DFT results

Q: What does optB88-vdW give for HfMnPb2Si2 in C2/m?
A: The density of electronic states g(E) within roughly 0.2 eV on either side of the Fermi level is 0.636 states/eV per atom, the spin polarisation near the Fermi level is -29.28 % and the largest atomic spin magnetic moment is 3.479 μ_B.

Task: estimate the PW91 result for WTi2ZrN4 in P2/m (in the CrTi2ZrN4 lattice).
Answer: density of electronic states g(E) within roughly 0.2 eV on either side of the Fermi level 0.401 states/eV per atom

Q: What does RPBE give for MoRu2 in Fd-3m?
A: The density of electronic states g(E) within roughly 0.2 eV on either side of the Fermi level is 1.415 states/eV per atom.

Task: estimate the DFT (PBE) result for FeCo4 in I4/mmm (-1% uniaxial strain along [100]).
Answer: density of electronic states g(E) within roughly 0.2 eV on either side of the Fermi level 0.928 states/eV per atom, spin polarisation near the Fermi level -58.33 % and largest atomic spin magnetic moment 2.458 μ_B

Task: estimate the optB86b-vdW result for VAlN in P4/nmm.
Answer: density of electronic states g(E) within roughly 0.2 eV on either side of the Fermi level 0.580 states/eV per atom

Q: What does rSCAN give for hcp Pt in P6_3/mmc?
A: The density of electronic states g(E) within roughly 0.2 eV on either side of the Fermi level is 1.725 states/eV per atom and the average Fermi velocity is 4.066 10⁵ m/s.

Task: estimate the r2SCAN+rVV10 result for In2Ga2N3As in P3m1 (remark: doubtful: the k-mesh, or the interpolation on it, may be too coarse).
Answer: density of electronic states g(E) within roughly 0.2 eV on either side of the Fermi level 0.156 states/eV per atom

Q: What does WC give for WReO6 in P4/mmm ((110) in-plane biaxial strain of -3%)?
A: The density of electronic states g(E) within roughly 0.2 eV on either side of the Fermi level is 0.151 states/eV per atom, the total energy per atom referenced to zero strain is 37.73 meV atom⁻¹ and the average in-plane stress (tensile positive) is -15.56 GPa.

Q: What does rSCAN give for Al3P2As in P-3m1?
A: The density of electronic states g(E) within roughly 0.2 eV on either side of the Fermi level is 0.254 states/eV per atom.

Task: estimate the DFT-LDA result for MgY4ScFe2 in R-3m.
Answer: density of electronic states g(E) within roughly 0.2 eV on either side of the Fermi level 1.607 states/eV per atom, spin polarisation near the Fermi level -42.37 % and largest atomic spin magnetic moment 1.683 μ_B

Q: What does WC give for ZrNbCN in P4/mmm (-1.5% uniaxial strain along [001], other dimensions held)?
A: The density of electronic states g(E) within roughly 0.2 eV on either side of the Fermi level is 0.355 states/eV per atom, the average Fermi velocity is 7.915 10⁵ m/s, the total energy per atom referenced to zero strain is 6.117 meV atom⁻¹ and the stress along the uniaxial loading direction (positive for tension) is -11.23 GPa.

Task: estimate the AM05 result for Ni3CoAl6 in P3m1 (in the Ru3CoAl6 lattice).
Answer: density of electronic states g(E) within roughly 0.2 eV on either side of the Fermi level 0.422 states/eV per atom